Compound & Symmetry & System & Functional & Remark & Surface energy [J/m²] \\
\hline
IrCuAl$_{2}$ (110) & Cmme, no. 67 & 8.6 Å thick film & GGA-PBEsol & - & 1.81 \\
Ru$_{4}$FeGa$_{5}$ (110) & P4/mmm, no. 123 & 6.3 Å thick film & HSE06 hybrid DFT & doubtful: it includes the strain energy of another functional's geometry & 1.66 \\
Mg$_{2}$Sc$_{6}$N (111) & Fm$\bar{3}$m, no. 225 & 20.9 Å thick film & r2SCAN meta-GGA & - & 1.28 \\
TiIr$_{5}$ (100) & Cmmm, no. 65 & 7.6 Å thick film & HSE06 hybrid DFT & doubtful: it includes the strain energy of another functional's geometry & 3.43 \\
AuAg$_{4}$ (110) & I4/mmm, no. 139 & 8.1 Å thick film & GGA-PBEsol & - & 1.16 \\
CaLa$_{2}$Ag$_{6}$ (10$\bar{1}$0) & P6/mmm, no. 191 & 7.1 Å thick film & r2SCAN meta-GGA & - & 1.02 \\
PdNiIn$_{3}$ (10$\bar{1}$0) & P$\bar{3}$m1, no. 164 & 11.5 Å thick film & MACE-MPA-0 (machine-learned potential) & - & 0.96 \\
Ti3InN & C2/m & (010) surface, 6.2 Å film & r2SCAN+SOC & doubtful: it includes the strain energy of another functional's geometry & 1.73 \\
Zr$_{2}$ZnSi (010) & Amm2, no. 38 & 5.7 Å thick film & DFT-LDA & doubtful: it includes the strain energy of another functional's geometry & 2.38 \\
Ti$_{4}$NbN$_{4}$ (100) & I4/m, no. 87 & 10.0 Å thick film & r2SCAN meta-GGA & - & 2.42 \\
PdAgZnIn & F-43m & (110) surface, 4.5 Å film & GGA-PBEsol & - & 0.91 \\
Zr$_{2}$MoB$_{6}$ (10$\bar{1}$0) & P6/mmm, no. 191 & 18.6 Å thick film & r2SCAN meta-GGA & - & 2.68 \\
Ca$_{2}$Mn$_{2}$P$_{2}$N (010) & C2/m, no. 12 & 5.5 Å thick film & r2SCAN meta-GGA & doubtful & 1.27 \\
Hf$_{3}$RhCu$_{2}$ (101) & P4/mmm, no. 123 & 9.2 Å thick film & r2SCAN+SOC & doubtful: it includes the strain energy of another functional's geometry & 2.09 \\
CsHg$_{2}$GaSe$_{4}$ (001) & I222, no. 23 & 13.7 Å thick film & r2SCAN+SOC & doubtful: it includes the strain energy of another functional's geometry & 0.13 \\
ordered Sc$_{0.5}$In$_{0.5}$N (100) & Pmma, no. 51 & 11.3 Å thick film & vdW-DF-cx & doubtful: it includes the strain energy of another functional's geometry & 2.34 \\